low-density amorphous InGaZnO₄ (5.24 g/cm³), O atom (bonded to 1 Ga and 2 Zn at 1.84 to 2.01 Å), defect-free quenched configuration #2 by HSE06 on r²SCAN geometries (remark: such values missed their lab check; a learned potential made the glass) → ¹⁷O QCC (C_Q) 4.01 MHz